DFT results

Calculations on a (10-10)-oriented YRhZn surface (P-62m, No. 189) (18.3 Å thick film) with MS-PBEl yield a DOS within ~0.2 eV of EF of 0.476 states/eV per atom.
With AM05, we obtain for neutral Cu at an interstitial site in In4Al4As3Sb5 (Cm, No. 8) (32-atom supercell, referenced to the pure elements) (remark: doubtful: it includes the strain energy of another functional's geometry) a formation energy of 1.4 eV.